an extra O atom in amorphous Ti47N33O20, mean over cells, most stable site half filled in equilibrium with ideal triplet O2 gas / RPBE on rescaled r2SCAN geometries (remark: not checked against measurements; the glass itself settled at a site, which makes this unsure; a cell of the glass isn't fully settled; a most stable site has a host atom moved to another place, and a lower one may have been missed; a learned potential made the glass) / log₁₀(P_gas/1 bar) at T = 25 °C: -131.0 / log₁₀(P_gas/1 bar) at T = 100 °C: -102.7 / log₁₀(P_gas/1 bar) at T = 400 °C: -52.8
one nitrogen atom introduced into the amorphous W36Si14N50 structure, mean over cells, most stable site half filled in equilibrium with ideal N2 gas / PBEsol on rescaled r2SCAN geometries (remark: not checked against measurements; the glass itself settled at a site, which makes this unsure; a learned potential made the glass) / log₁₀(P_gas/1 bar) at T = 25 °C: -41.2 / log₁₀(P_gas/1 bar) at T = 100 °C: -31.1 / log₁₀(P_gas/1 bar) at T = 400 °C: -13.1
an extra N atom in amorphous W4N, mean over cells, most stable site half filled in equilibrium with ideal N2 gas / PBEsol on rescaled r2SCAN geometries (remark: not checked against measurements; the glass itself settled at a site, which makes this unsure; a learned potential made the glass) / log₁₀(P_gas/1 bar) at T = 25 °C: -44.4 / log₁₀(P_gas/1 bar) at T = 100 °C: -33.6 / log₁₀(P_gas/1 bar) at T = 400 °C: -14.5
one oxygen atom introduced into the amorphous Ir45Ta55 structure, mean over cells, most stable site half filled in equilibrium with ideal triplet O2 gas / RPBE on rescaled r2SCAN geometries (remark: not checked against measurements; the glass itself settled at a site, which makes this unsure; a most stable site has a host atom moved to another place, and a lower one may have been missed; a site's energy may be too low, if the glass itself settled; a learned potential made the glass) / log₁₀(P_gas/1 bar) at T = 25 °C: -94.5 / log₁₀(P_gas/1 bar) at T = 100 °C: -73.6 / log₁₀(P_gas/1 bar) at T = 400 °C: -36.6
one oxygen atom introduced into the amorphous Ni50Zr50 structure, mean over cells, most stable site half filled in equilibrium with ideal triplet O2 gas / RPBE on rescaled r2SCAN geometries (remark: not checked against measurements; a site's energy may be too low, if the glass itself settled; a most stable site has a host atom moved to another place, and a lower one may have been missed; a learned potential made the glass) / log₁₀(P_gas/1 bar) at T = 25 °C: -142.6 / log₁₀(P_gas/1 bar) at T = 100 °C: -112.1 / log₁₀(P_gas/1 bar) at T = 400 °C: -58.1